We ran PBE+D3(BJ) on CSi2O6 (#5) and found that its hole effective mass m_h* harmonically averaged over directions is 2.748 m_e.
When K3FeF6 (Fm-3m) is calculated with DFT (r2SCAN) (remark: doubtful), the hole effective mass m_h* harmonically averaged over directions is 2.806 m_e.
When SrPbSn2O6 (Amm2) (+3% uniaxial strain along [010]) is calculated with DFT-PBE (remark: doubtful), the hole effective mass m_h* harmonically averaged over directions is 1.855 m_e.
We ran DFT-PBEsol on Na2GeS3 (Cmc21) (on the lattice of Ag2GeS3) (remark: doubtful) and found that its hole effective mass m_h* harmonically averaged over directions is 1.772 m_e.
We ran DFT-PBE on sodium tetrafluoroaurate(III) (#140) (biaxially strained by +2% in the (110) plane) (remark: doubtful) and found that its hole effective mass m_h* harmonically averaged over directions is 2.596 m_e.
We ran DFT (r2SCAN) on LaLuAl2O6 (P-3m1) and found that its hole effective mass m_h* harmonically averaged over directions is 2.057 m_e.
We ran DFT-PBEsol on Y2Ni2SiTe (#160) and found that its hole effective mass m_h* harmonically averaged over directions is 0.348 m_e.
When 6H-carborundum (uniaxial strain ∥ [11-20]: -0.5%) is calculated with WC, the hole effective mass m_h* harmonically averaged over directions is 0.626 m_e. In experiments on unstrained SiC (6H, P63mc), the hole mass is 1 m_e.